Simulation summary

Calculations on V₄Pd₅Pt₃ (C2) (under biaxial strain of +4.5% in the (001) plane) with r2SCAN yield an average DOS within approximately ±0.4 eV of the Fermi level of 0.819 states/eV per atom and a mean in-plane stress σ_∥ (positive = tensile) of 8.759 GPa.

With r2SCAN, we obtain for SrFeSn3 (I4mm) an average DOS within approximately ±0.2 eV of the Fermi level of 0.587 states/eV per atom, a degree of spin polarisation around E_F of -41.75 % and a maximum local spin moment of 2.379 μB.

Calculations on Y4AuHg (P4/mmm) (on the lattice of Y4AuZn) with PBEsol yield an elastic tensor component C33 of 66.86 GPa, an elastic tensor component C44 of 34.46 GPa, a Hill-averaged Poisson ratio of 0.352, a polycrystalline longitudinal sound velocity of 3.382 km s⁻¹, an isotropic aggregate V_S of 1.615 km s⁻¹ and a θ_D^el of 184.0 K.

Calculations on Ag₅Al₄ (Immm) (under biaxial strain of +2.4% in the (010) plane) with r2SCAN yield an average DOS within approximately ±0.2 eV of the Fermi level of 0.336 states/eV per atom, an energy relative to the unstrained structure of 3.897 meV per atom and a mean in-plane stress σ_∥ (positive = tensile) of 1.851 GPa.